LDA predicts that O_C (next to 3 Nb and 3 V) in TaNb4VC3 (P3m1, trigonal) (1 in 12) has a N(E) within ~0.4 eV of E_F of 0.495 states/eV per atom.
LDA predicts that Se_Sn^0 (site 2 of 2) in TiSn2PtSe8 (P2/m, monoclinic) (24-atom cell) has a N(E) within ~0.4 eV of E_F of 0.249 states/eV per atom.